Computed values

*CH$_2$CHCHC → *CHCHCHC + *H over Rh(111) by harmonic transition-state theory on optB88-vdW//rev-vdW-DF2 (remark: the same calculation in rev-vdW-DF2 missed its lab check on barriers) => log10 of the forward rate constant in s⁻¹ (200 °C) 6.5, log10 of the forward rate constant in s⁻¹ (300 °C) 7.6, log10 of the forward rate constant in s⁻¹ (400 °C) 8.4, log10 of the backward rate constant in s⁻¹ (300 °C, per site at unit coverages) 7.5
the reaction Mo(CH3)Cl3* + H* → MoCl3* + CH4* on Mo(110) by harmonic transition-state theory on optB88-vdW//rev-vdW-DF2 (remark: the same calculation in rev-vdW-DF2 missed its lab check on barriers; a bond is so stretched that an adsorbate may be little more than its pieces; probably too high; only an estimate, as no saddle converged; further bonds break past the saddle) => log10 of the forward rate constant in s⁻¹ (200 °C, per site at unit coverages) 1.1, log10 of the forward rate constant in s⁻¹ (300 °C, per site at unit coverages) 3.4, log10 of the forward rate constant in s⁻¹ (400 °C, per site at unit coverages) 5.0
decomposition of adsorbed Al(CH$_3$CH(CH$_2$)CH$_3$)2(Me-amd) to adsorbed Al(CH$_3$CH(CH$_2$)CH$_3$)(Me-amd) and CH$_3$CH(CH$_2$)CH$_3$ on the (111) surface of Al$_3$Sc terminated by aluminum and scandium, Me-amd: N,N'-dimethylacetamidinate by harmonic transition-state theory on r²SCAN+rVV10//rev-vdW-DF2 (remark: the same calculation in rev-vdW-DF2 missed its lab check on barriers) => log10 of the forward rate constant in s⁻¹ (200 °C) 4.9, log10 of the forward rate constant in s⁻¹ (300 °C) 6.2, log10 of the forward rate constant in s⁻¹ (400 °C) 7.1, log10 of the backward rate constant in s⁻¹ (300 °C, per site at unit coverages) 0.6, log10 of the reaction probability per collision from the gas (300 °C) -1.4
the reaction CH3CHCH2* → CH3CHCH* + H* on Al/Co-terminated CoAl(110) by harmonic transition-state theory on r²SCAN+rVV10//rev-vdW-DF2 (remark: the same calculation in rev-vdW-DF2 missed its lab check on barriers; the slab's lower magnetic state isn't used) => log10 of the forward rate constant in s⁻¹ (200 °C) 11.5, log10 of the forward rate constant in s⁻¹ (300 °C) 11.9, log10 of the forward rate constant in s⁻¹ (400 °C) 12.1, log10 of the backward rate constant in s⁻¹ (300 °C, per site at unit coverages) 8.3, log10 of the reaction probability per collision from the gas (300 °C) 0.0
CCHCH$_2$CHCCCH$_2$CO* fragmentation step giving CH$_2$CCCHCH$_2$CHC* + CO* on an Ir(111) slab by harmonic transition-state theory on rev-vdW-DF2 (remark: this method missed its lab check on barriers) => log10 of the forward rate constant in s⁻¹ (200 °C) 5.5, log10 of the forward rate constant in s⁻¹ (300 °C) 7.0, log10 of the forward rate constant in s⁻¹ (400 °C) 8.0, log10 of the backward rate constant in s⁻¹ (300 °C, per site at unit coverages) 1.4
step in which adsorbed CH$_3$C(C)C(C)CH$_3$ and adsorbed O react to give adsorbed CH$_3$C(C)C(C)CH$_2$ and adsorbed OH on Ru(0001) by harmonic transition-state theory on optB88-vdW//rev-vdW-DF2 (remark: the same calculation in rev-vdW-DF2 missed its lab check on barriers) => log10 of the forward rate constant in s⁻¹ (200 °C, per site at unit coverages) -2.2, log10 of the forward rate constant in s⁻¹ (300 °C, per site at unit coverages) 0.5, log10 of the forward rate constant in s⁻¹ (400 °C, per site at unit coverages) 2.3, log10 of the backward rate constant in s⁻¹ (300 °C, per site at unit coverages) 6.4
the reaction PH* → H* + P* on Ni/Si-terminated NiSi(111) by harmonic transition-state theory on optB88-vdW//rev-vdW-DF2 (remark: the same calculation in rev-vdW-DF2 missed its lab check on barriers) => log10 of the forward rate constant in s⁻¹ (200 °C) 12.0, log10 of the forward rate constant in s⁻¹ (300 °C) 12.2, log10 of the forward rate constant in s⁻¹ (400 °C) 12.4, log10 of the backward rate constant in s⁻¹ (300 °C, per site at unit coverages) 4.1
the reaction Mo(CH3NCH2)(N(CH3)2)* → Mo(N(CH3)2)* + CH3NCH2* on Si-terminated tetragonal MoSi2(112) by harmonic transition-state theory on r²SCAN+rVV10//rev-vdW-DF2 (remark: the same calculation in rev-vdW-DF2 missed its lab check on barriers) => log10 of the forward rate constant in s⁻¹ (200 °C) -0.2, log10 of the forward rate constant in s⁻¹ (300 °C) 2.3, log10 of the forward rate constant in s⁻¹ (400 °C) 4.1, log10 of the backward rate constant in s⁻¹ (300 °C, per site at unit coverages) 6.0